First-principles data

H-passivated Si(100)-2×1 (one H on every dimer atom) after H-to-Br exchange at an areal density of 0.8 nm⁻², recoil ejection of Br from the surface, kick along the outward normal to the Br atom, which has 1 Br-Si bond to the surface and is outermost, 1.18 nm² cell at 0 K; RPBE on r²SCAN geometries (remark: the same calculation in r2SCAN missed its lab check on differences between elements' cohesive energies); frozen-atom removal energy (to take neutral Br far away with every atom frozen): 3.36 eV